First-principles data

* Ni2Ge3O8 in No. 12: HSE06 maximum site-projected spin moment 1.740 μB
* In2TeS in No. 31: PBEsol lowest q = 0 optical phonon frequency ν_opt (minus sign if imaginary) 31.72 1/cm